r²SCAN run on K2Br3F6 (C2/c) finished: average Bader charge of K = 0.92 e, average Bader charge of Br = 0.65 e, average Bader charge of F = -0.63 e
r2SCAN+U run on MnInMoF6 (P-31c, No. 163) finished: principal EFG component V_zz at the F site = 6.29 ×10²¹ V/m², η of the EFG at F = 0.92
r²SCAN run on Y2O2Te (Fddd, No. 70) finished: nearest-neighbour bond length d(Y–O) = 2.28 angstrom, nearest-neighbour bond length d(Y–Te) = 3.22 angstrom
r²SCAN run on Pt4Ga3Ge (Pm, No. 6) finished: Ge 4s orbital occupancy per atom = 1.4, germanium 4s band centre (filled states only, Fermi level at zero) = -9.16 eV, Ge 4p orbital occupancy per atom = 2.6, germanium 4p band centre (filled states only, Fermi level at zero) = -4.35 eV